Simulation summary

When WV3O8 [C2/m] is calculated with vdW-DF-C09, the electronic density of states near the Fermi level (within about 0.4 eV) is 0.511 states/eV per atom, the spin polarisation in the vicinity of the Fermi level is 78.47 % and the largest local spin magnetic moment μ_spin is 1.510 μB.

When HfTaW₂Mo₂ [Imm2, #44] is calculated with PET-MAD-S 1.6 (machine-learned potential), the heat of formation is -0.1 eV/atom.

We ran SevenNet-0 (machine-learned potential) on Zn₃Al₂Ge₃N₈ [Cmm2, #35] (P = 7.5 GPa) and found that its V/N is 11 Å^3/atom.

When Hf₃CoRu₂B₃ [Amm2, #38] (biaxially strained by +1% in the (100) plane) is calculated with DFT-PBEsol, the a-axis lattice constant is 3.168 Å, the unit cell dimension b is 11.18 Å, the unit-cell parameter c is 6.330 Å, the D_calc is 12.29 g/cm^3, the average nearest-neighbor distance is 2.348 Å and the minimum distance from Hf to its nearest neighbors is 2.488 Å.